Calculated properties

According to r2SCAN, tetragonal Er₅P₄S (No. 87) has a density of 7.61 g/cm^3, an E_compound − E_competing phases of -1 meV atom⁻¹ and a DOS at E_F of 0.17 per eV per atom.

According to r2SCAN+U, Li2NiF4 (Imma) has a density of 3.49 g/cm^3 and an E_compound − E_competing phases of 6 meV atom⁻¹. Experimentally, Li2NiF4 (inverse spinel, Fd-3m) has a density of 3.44 g/cm³.

At the r2SCAN level, Hf6C5O (C2/m) shows a density of 12.81 g/cm^3, an E_compound − E_competing phases of -4 meV atom⁻¹, a cohesion energy of 8.01 eV/atom and a DOS at E_F of 0.18 per eV per atom.

At the r2SCAN+U level, tetragonal VTa₂O₆ (No. 136) shows a density of 8.09 g/cm^3 and an E_compound − E_competing phases of -60 meV atom⁻¹.

At the r2SCAN level, monoclinic TiGa₂O₅ (No. 14) (spin polarisation off) shows a density of 5.15 g/cm^3 and a cohesion energy of 5.47 eV/atom.

At the r2SCAN level, tetragonal Cu₂LiSe₂ (No. 115) shows a density of 5.05 g/cm^3, an E_compound − E_competing phases of 34 meV atom⁻¹, a cohesion energy of 3.42 eV/atom and a DOS at E_F of 0.43 per eV per atom.

According to r2SCAN, AgCuZnSiTe4 (I-4) has a density of 5.70 g/cm^3, an E_compound − E_competing phases of 26 meV atom⁻¹ and a cohesion energy of 2.96 eV/atom.

According to r2SCAN, orthorhombic RhNi₄La (No. 65) has a density of 8.99 g/cm^3, an E_compound − E_competing phases of 6 meV atom⁻¹, a cohesion energy of 4.96 eV/atom and a DOS at E_F of 0.77 per eV per atom.

According to r2SCAN, trigonal Hf₂CN₄ (No. 164) has a density of 8.21 g/cm^3, an E_compound − E_competing phases of -41 meV atom⁻¹ and a cohesion energy of 6.94 eV/atom.

According to revTPSS, orthorhombic Pd₂Sc₇Te₂ (No. 44) has a density of 5.34 g/cm^3 and a DOS at E_F of 0.96 per eV per atom.

At the r2SCAN+U level, rhombohedral NiMn₂Ti₃P₆O₂₄ (No. 146) shows a density of 3.30 g/cm^3 and an E_compound − E_competing phases of 12 meV atom⁻¹.

At the r2SCAN level, hexagonal TlPdLa (No. 189) shows a density of 10.12 g/cm^3, an E_compound − E_competing phases of -33 meV atom⁻¹, a cohesion energy of 4.12 eV/atom and a DOS at E_F of 0.71 per eV per atom.